Relaxed structures from a DFT study of interstitial F at the C core of the 90° Shockley partial in SiC (F-43m)

They can include metastable forms and reference structures, such as a clean host or a free molecule. Learned potentials proposed many of the starting structures, and made any amorphous part.

The defect in the dipole's cell (C288FSi288, charge -1), relaxed in r2SCAN:
577
Lattice="15.0888 -15.1411 0.0158 16.9147 15.1411 -0.0209 0 0 12.3218" pbc="T T T"
Si 13.836 -9.779 0.008
C 8.442 -7.871 0.012
Si 15.608 -7.254 0.006
C 15.645 -5.363 0.006
C 20.929 -5.381 0.009
Si 22.703 -4.781 0.027
Si 6.6 -4.691 0.009
Si 17.433 -4.734 0.005
C 22.755 -2.899 0.029
C 6.525 -2.8 0.005
C 17.538 -2.845 0.003
Si 2.875 -2.194 0.01
Si 14.032 -2.197 0.003
C 2.618 -0.307 0.031
C 14.291 -0.314 0.004
Si 0.811 0.321 0.004
Si 6.051 0.362 0.016
C 16.275 2.21 -0.002
C 27.267 2.157 -0.005
Si 18.079 2.841 -0.005
Si 23.519 2.79 0.041
Si 29.041 2.827 -0.008
Si 12.824 2.898 0.001
C 18.153 4.733 0
C 23.54 4.713 0.009
C 12.867 4.763 0.006
Si 25.348 5.341 -0.004
Si 14.631 5.375 0.003
Si 19.951 5.354 0.003
C 9.341 7.241 -0.001
C 14.638 7.25 0.006
C 19.967 7.255 0.001
Si 11.104 7.853 0.022
Si 16.402 7.886 0
Si 21.755 7.893 0.003
C 16.366 9.772 -0.005
C 21.731 9.795 -0.006
Si 12.834 10.342 0
Si 18.128 10.409 -0.008
C 18.033 12.298 -0.016
Si 10.913 0.501 0.139
C 11.082 9.714 0.052
Si 24.527 -2.307 0.18
C 25.082 -0.498 0.603
C 26.661 -0.556 1.235
Si 8.813 0.506 1.166
C 9.41 -2.729 1.448
C 13.059 -12.934 1.541
Si 14.815 -12.297 1.547
C 14.741 -10.405 1.547
C 20.032 -10.367 1.53
Si 11.133 -9.797 1.549
Si 16.506 -9.772 1.547
C 11.132 -7.878 1.544
C 16.492 -7.884 1.545
C 21.777 -7.883 1.539
Si 12.931 -7.251 1.547
Si 18.262 -7.25 1.545
C 18.292 -5.37 1.545
C 7.55 -5.291 1.545
C 12.967 -5.349 1.547
Si 20.069 -4.752 1.549
Si 9.367 -4.658 1.507
Si 14.772 -4.729 1.546
C 20.149 -2.87 1.544
C 14.877 -2.836 1.548
Si 26.98 -2.352 1.541
Si 11.337 -2.15 1.526
Si 16.695 -2.204 1.54
C 22.192 -0.381 1.499
C 16.931 -0.319 1.526
Si 18.76 0.309 1.5
Si 30.168 0.307 1.517
C 3.262 2.229 1.532
C 13.646 2.219 1.542
C 18.956 2.199 1.528
C 8.448 2.319 1.466
Si 26.259 2.749 1.542
Si 15.425 2.848 1.541
Si 20.795 2.801 1.534
Si 4.983 2.904 1.516
Si 10.2 2.947 1.525
C 15.496 4.734 1.543
C 20.846 4.711 1.541
C 26.246 4.688 1.53
C 10.22 4.794 1.539
Si 6.697 5.403 1.508
Si 11.99 5.38 1.546
Si 17.276 5.367 1.541
C 17.292 7.258 1.541
C 22.666 7.262 1.546
Si 13.75 7.869 1.548
Si 19.072 7.891 1.539
C 13.718 9.741 1.548
C 19.042 9.787 1.535
Si 15.464 10.394 1.536
Si 20.82 10.433 1.534
C 15.375 12.277 1.523
Si 17.109 12.931 1.522
C 16.891 14.821 1.516
Si 23.547 -7.292 1.552
Si 7.544 -7.226 1.556
C 23.542 -5.446 1.563
Si 25.29 -4.829 1.632
C 3.825 -2.811 1.554
Si 21.928 -2.261 1.56
Si 5.61 -2.142 1.567
C 5.338 -0.255 1.613
C 11.755 -0.299 1.589
Si 3.481 0.344 1.563
Si 13.499 0.328 1.559
C 24.32 2.191 1.598
Si 22.654 5.337 1.562
C 11.99 7.241 1.558
C 25.259 -2.986 1.728
Si 23.99 0.263 1.94
C 9.091 -0.275 2.893
Si 27.345 0.258 2.945
F 25.465 0.609 2.886
Si 8.6 -2.102 3.021
C 29.283 -0.34 3.014
Si 21.344 0.26 3.022
Si 7.578 2.948 3.015
C 7.58 4.801 3.043
C 15.717 -12.927 3.087
Si 17.464 -12.287 3.091
C 12.06 -10.409 3.085
C 17.396 -10.403 3.086
Si 13.837 -9.778 3.086
Si 19.149 -9.761 3.081
C 8.442 -7.876 3.094
C 13.826 -7.882 3.085
C 19.131 -7.89 3.083
Si 15.609 -7.255 3.085
Si 20.895 -7.276 3.082
Si 10.237 -7.228 3.082
C 15.645 -5.365 3.085
C 20.9 -5.422 3.088
C 10.257 -5.298 3.07
Si 22.667 -4.846 3.096
Si 12.08 -4.702 3.086
Si 17.431 -4.736 3.084
Si 6.652 -4.634 3.092
C 22.66 -3.026 3.1
C 27.856 -2.915 3.101
C 12.163 -2.804 3.096
C 17.53 -2.85 3.081
C 6.646 -2.666 3.091
Si 2.866 -2.197 3.088
Si 14.023 -2.191 3.091
Si 19.322 -2.225 3.08
C 2.626 -0.306 3.086
C 14.293 -0.308 3.112
C 19.538 -0.338 3.056
Si 0.822 0.322 3.07
Si 10.863 0.347 3.092
Si 16.103 0.322 3.086
C 11.014 2.237 3.06
C 16.283 2.21 3.079
C 21.65 2.157 3.099
C 27.282 2.193 3.051
C 5.823 2.352 3.068
Si 18.087 2.838 3.074
Si 29.043 2.828 3.056
Si 12.789 2.854 3.077
C 12.846 4.733 3.084
C 18.159 4.734 3.078
C 23.542 4.7 3.128
Si 25.352 5.333 3.083
Si 9.343 5.4 3.074
Si 14.62 5.361 3.083
Si 19.958 5.357 3.081
C 14.631 7.24 3.086
C 9.339 7.251 3.084
C 19.977 7.265 3.079
Si 11.108 7.848 3.103
Si 16.397 7.881 3.08
Si 21.771 7.909 3.083
C 11.093 9.697 3.131
C 16.362 9.768 3.076
C 21.762 9.834 3.074
Si 12.83 10.355 3.095
Si 18.124 10.407 3.073
C 18.028 12.295 3.063
Si 14.466 12.922 3.055
Si 6.014 0.502 3.215
Si 23.522 2.771 3.17
Si 24.332 -2.334 3.297
C 23.71 -0.537 3.857
Si 8.106 0.512 4.25
C 22.229 -0.533 4.447
C 8.438 2.321 4.55
C 13.045 -12.938 4.621
Si 14.808 -12.303 4.627
C 14.736 -10.409 4.627
C 20.03 -10.364 4.631
Si 11.151 -9.78 4.625
Si 16.503 -9.776 4.627
C 11.141 -7.869 4.621
C 16.487 -7.89 4.626
C 21.778 -7.882 4.623
Si 18.257 -7.258 4.624
Si 23.548 -7.283 4.64
Si 7.543 -7.229 4.635
Si 12.935 -7.247 4.624
C 12.971 -5.35 4.622
C 18.281 -5.383 4.626
C 23.545 -5.432 4.648
C 7.549 -5.296 4.631
Si 20.053 -4.775 4.626
Si 9.364 -4.661 4.622
Si 14.774 -4.73 4.624
C 20.113 -2.91 4.628
C 3.808 -2.83 4.622
C 14.882 -2.841 4.625
C 9.402 -2.732 4.619
Si 21.878 -2.347 4.625
Si 26.971 -2.281 4.639
Si 16.696 -2.206 4.622
Si 5.575 -2.143 4.627
C 26.771 -0.418 4.589
C 16.933 -0.321 4.622
Si 3.419 0.335 4.645
Si 13.435 0.339 4.648
Si 18.739 0.311 4.604
Si 30.149 0.305 4.563
C 3.255 2.229 4.621
C 13.634 2.22 4.621
C 18.944 2.203 4.618
Si 15.422 2.845 4.618
Si 20.774 2.815 4.622
Si 26.345 2.805 4.627
Si 4.978 2.91 4.62
Si 10.194 2.902 4.598
C 15.493 4.732 4.622
C 20.838 4.721 4.627
C 26.282 4.718 4.618
C 10.216 4.766 4.61
Si 22.646 5.347 4.647
Si 6.699 5.4 4.594
Si 11.984 5.37 4.627
Si 17.275 5.363 4.619
C 11.988 7.233 4.639
C 17.29 7.254 4.619
C 22.662 7.267 4.629
Si 13.749 7.865 4.628
Si 19.07 7.886 4.619
C 13.719 9.736 4.629
C 19.038 9.78 4.612
Si 15.463 10.396 4.616
Si 20.815 10.424 4.612
C 15.373 12.282 4.602
Si 17.11 12.932 4.601
C 16.894 14.824 4.585
Si 25.303 -4.825 4.687
C 25.284 -2.98 4.746
Si 11.294 -2.153 4.651
C 5.164 -0.281 4.681
C 11.573 -0.269 4.695
C 24.553 2.159 4.75
Si 24.986 0.248 4.949
C 7.826 -0.282 5.96
C 10.271 -5.325 6.15
Si 8.319 -2.136 6.093
C 19.613 -0.342 6.113
C 29.377 -0.342 6.132
Si 21.486 0.247 6.058
Si 27.578 0.248 6.091
C 21.682 2.153 6.139
C 5.875 2.257 6.144
Si 7.588 2.935 6.102
C 7.579 4.789 6.129
Si 9.345 5.387 6.149
C 18.033 12.298 6.145
Si 14.474 12.905 6.144
C 15.712 -12.927 6.17
Si 17.459 -12.285 6.172
C 12.055 -10.415 6.168
C 17.396 -10.398 6.168
Si 13.835 -9.78 6.168
Si 19.148 -9.743 6.163
C 8.442 -7.877 6.175
C 13.823 -7.883 6.167
C 19.137 -7.871 6.165
Si 15.607 -7.256 6.167
Si 20.907 -7.255 6.164
Si 10.24 -7.239 6.162
C 15.642 -5.365 6.167
C 20.927 -5.384 6.169
Si 22.703 -4.786 6.187
Si 6.6 -4.692 6.17
Si 12.089 -4.715 6.162
Si 17.43 -4.736 6.166
C 22.753 -2.906 6.19
C 27.854 -2.93 6.175
C 6.525 -2.801 6.166
C 12.193 -2.823 6.162
C 17.53 -2.848 6.166
Si 2.875 -2.194 6.171
Si 14.032 -2.198 6.164
Si 19.328 -2.225 6.159
C 2.619 -0.307 6.192
C 14.29 -0.315 6.165
Si 0.812 0.321 6.163
Si 16.09 0.321 6.154
Si 6.051 0.362 6.177
C 16.275 2.209 6.16
C 27.272 2.153 6.164
C 11.07 2.346 6.154
Si 18.078 2.84 6.156
Si 23.543 2.758 6.221
Si 29.043 2.825 6.151
Si 12.823 2.898 6.161
C 18.152 4.732 6.161
C 23.544 4.69 6.188
C 12.867 4.763 6.167
Si 25.35 5.331 6.16
Si 14.63 5.376 6.164
Si 19.95 5.354 6.164
C 9.341 7.24 6.16
C 14.638 7.251 6.167
C 19.966 7.254 6.162
Si 11.105 7.851 6.182
Si 16.401 7.886 6.16
Si 21.755 7.892 6.166
C 11.084 9.71 6.212
C 16.365 9.772 6.156
C 21.73 9.794 6.156
Si 12.831 10.35 6.17
Si 18.128 10.409 6.152
Si 24.527 -2.314 6.332
Si 10.913 0.501 6.299
C 25.067 -0.495 6.784
Si 8.813 0.506 7.327
C 26.6 -0.495 7.491
C 9.409 -2.73 7.609
C 8.448 2.319 7.627
C 13.056 -12.936 7.706
Si 14.815 -12.296 7.71
C 14.739 -10.406 7.708
C 20.032 -10.367 7.692
Si 11.13 -9.806 7.709
Si 16.506 -9.772 7.708
C 11.129 -7.885 7.706
C 16.492 -7.885 7.706
C 21.777 -7.883 7.701
Si 12.929 -7.254 7.708
Si 18.262 -7.251 7.706
Si 23.548 -7.293 7.713
Si 7.544 -7.228 7.717
C 12.965 -5.352 7.708
C 18.292 -5.37 7.706
C 23.544 -5.447 7.724
C 7.549 -5.293 7.706
Si 20.068 -4.754 7.709
Si 9.367 -4.659 7.668
Si 14.77 -4.73 7.708
C 20.148 -2.871 7.704
C 3.826 -2.81 7.715
C 14.875 -2.837 7.711
Si 21.926 -2.273 7.718
Si 26.969 -2.332 7.719
Si 11.337 -2.151 7.688
Si 16.693 -2.205 7.704
Si 5.61 -2.142 7.728
C 22.167 -0.383 7.655
C 16.928 -0.32 7.692
Si 3.482 0.344 7.723
Si 13.498 0.328 7.721
Si 18.753 0.309 7.665
Si 30.181 0.31 7.672
C 3.263 2.23 7.694
C 13.645 2.218 7.702
C 18.955 2.198 7.691
Si 26.269 2.723 7.705
Si 15.424 2.848 7.702
Si 20.794 2.802 7.693
Si 4.983 2.905 7.677
Si 10.2 2.947 7.686
C 15.495 4.734 7.703
C 20.844 4.711 7.702
C 26.243 4.668 7.695
C 10.22 4.794 7.7
Si 22.653 5.332 7.724
Si 6.698 5.402 7.669
Si 11.99 5.38 7.707
Si 17.275 5.367 7.701
C 11.99 7.241 7.719
C 17.291 7.257 7.701
C 22.665 7.259 7.708
Si 13.75 7.869 7.709
Si 19.071 7.891 7.699
C 13.718 9.742 7.712
C 19.042 9.788 7.695
Si 15.465 10.393 7.697
Si 20.82 10.434 7.694
C 15.376 12.277 7.686
Si 17.112 12.93 7.684
C 16.896 14.821 7.68
Si 25.294 -4.836 7.789
C 5.339 -0.255 7.774
C 11.755 -0.299 7.751
C 24.38 2.112 7.815
C 25.265 -2.996 7.879
Si 23.921 0.232 8.033
C 9.091 -0.275 9.054
Si 27.404 0.262 9.114
C 15.718 -12.926 9.249
C 12.051 -10.421 9.247
C 17.397 -10.402 9.247
Si 13.833 -9.783 9.247
Si 19.15 -9.76 9.242
C 13.823 -7.887 9.246
C 19.133 -7.888 9.244
Si 15.608 -7.257 9.246
Si 20.897 -7.273 9.243
Si 10.235 -7.23 9.243
C 15.645 -5.366 9.246
C 20.905 -5.416 9.248
C 10.256 -5.3 9.231
Si 12.08 -4.704 9.248
Si 17.432 -4.735 9.246
C 17.534 -2.848 9.243
Si 2.868 -2.196 9.248
Si 19.327 -2.223 9.242
Si 8.6 -2.102 9.181
C 2.629 -0.306 9.247
C 19.544 -0.336 9.221
C 29.288 -0.338 9.17
Si 0.828 0.323 9.23
Si 16.101 0.322 9.249
Si 21.342 0.268 9.185
C 11.014 2.237 9.221
C 16.281 2.21 9.239
C 27.244 2.165 9.219
C 5.824 2.352 9.229
Si 18.083 2.84 9.234
Si 29.032 2.816 9.218
Si 7.579 2.948 9.176
Si 12.789 2.854 9.238
C 12.846 4.733 9.245
C 18.157 4.735 9.238
C 7.581 4.802 9.204
Si 25.35 5.329 9.242
Si 9.344 5.4 9.236
Si 14.62 5.359 9.243
Si 19.955 5.359 9.241
C 14.632 7.238 9.246
C 9.34 7.251 9.246
C 19.976 7.267 9.238
Si 16.398 7.88 9.241
Si 21.769 7.912 9.241
C 16.364 9.767 9.237
C 21.761 9.835 9.233
Si 18.126 10.406 9.233
C 18.03 12.295 9.224
Si 14.468 12.915 9.216
Si 17.465 -12.286 9.253
C 8.441 -7.88 9.254
Si 22.672 -4.843 9.257
Si 6.651 -4.634 9.252
C 22.678 -3.019 9.256
C 27.854 -2.91 9.264
C 12.163 -2.805 9.258
C 6.646 -2.666 9.251
Si 14.022 -2.191 9.253
C 14.292 -0.308 9.274
Si 10.863 0.347 9.252
C 21.654 2.158 9.256
Si 23.533 2.759 9.342
C 23.542 4.688 9.284
Si 11.109 7.848 9.265
C 11.093 9.698 9.294
Si 12.831 10.354 9.256
Si 24.361 -2.343 9.432
Si 6.015 0.502 9.376
C 23.844 -0.509 9.896
Si 8.106 0.512 10.411
C 22.306 -0.499 10.572
C 26.739 -0.382 10.687
Si 30.162 0.307 10.727
C 8.438 2.321 10.711
C 16.899 14.823 10.741
C 13.041 -12.939 10.78
Si 14.808 -12.302 10.787
C 14.736 -10.409 10.788
C 20.031 -10.363 10.791
Si 11.148 -9.782 10.788
Si 16.504 -9.774 10.788
C 11.14 -7.871 10.782
C 16.489 -7.887 10.787
C 21.779 -7.88 10.784
Si 18.26 -7.254 10.785
Si 23.549 -7.281 10.801
Si 7.542 -7.226 10.793
Si 12.935 -7.248 10.785
C 12.971 -5.351 10.783
C 18.288 -5.376 10.786
C 23.546 -5.429 10.809
C 7.549 -5.295 10.791
Si 20.063 -4.765 10.787
Si 25.303 -4.822 10.849
Si 9.364 -4.661 10.782
Si 14.775 -4.73 10.785
C 20.137 -2.892 10.785
C 3.809 -2.829 10.783
C 14.884 -2.841 10.786
C 9.402 -2.732 10.779
Si 21.911 -2.326 10.779
Si 26.964 -2.274 10.793
Si 11.294 -2.153 10.812
Si 16.699 -2.205 10.784
Si 5.575 -2.143 10.788
C 5.165 -0.281 10.842
C 16.937 -0.32 10.784
Si 3.42 0.336 10.807
Si 13.434 0.34 10.809
Si 18.743 0.314 10.768
C 3.256 2.23 10.782
C 13.634 2.22 10.783
C 18.941 2.205 10.776
Si 15.422 2.845 10.779
Si 20.768 2.819 10.779
Si 26.335 2.806 10.792
Si 4.979 2.91 10.781
Si 10.194 2.902 10.76
C 15.493 4.732 10.783
C 20.836 4.724 10.784
C 26.278 4.716 10.777
C 10.216 4.766 10.771
Si 6.7 5.402 10.755
Si 11.984 5.37 10.788
Si 17.275 5.363 10.78
Si 22.643 5.355 10.799
C 11.988 7.233 10.801
C 17.29 7.254 10.78
C 22.66 7.272 10.784
Si 13.751 7.861 10.787
Si 19.07 7.886 10.78
C 13.722 9.729 10.785
C 19.038 9.78 10.773
Si 15.465 10.393 10.775
Si 20.815 10.425 10.773
C 15.376 12.281 10.76
Si 17.113 12.931 10.761
C 25.28 -2.973 10.907
C 11.572 -0.269 10.856
C 24.551 2.151 10.893
Si 24.992 0.26 11.123
C 7.826 -0.282 12.121
Si 21.529 0.26 12.226
Si 27.585 0.253 12.214
C 15.713 -12.926 12.329
Si 17.459 -12.285 12.332
C 12.055 -10.413 12.329
C 17.396 -10.397 12.328
Si 19.149 -9.742 12.324
C 13.824 -7.882 12.328
C 19.138 -7.869 12.325
Si 20.908 -7.253 12.324
Si 10.241 -7.236 12.323
C 10.272 -5.323 12.31
Si 12.09 -4.713 12.323
C 27.859 -2.944 12.317
C 12.194 -2.822 12.322
Si 19.34 -2.219 12.319
Si 8.319 -2.136 12.254
C 19.634 -0.338 12.267
C 29.379 -0.343 12.278
Si 16.091 0.322 12.314
C 21.675 2.164 12.29
C 5.875 2.257 12.305
C 11.07 2.346 12.315
Si 7.588 2.935 12.263
C 7.579 4.79 12.289
Si 9.345 5.388 12.31
Si 14.474 12.902 12.301
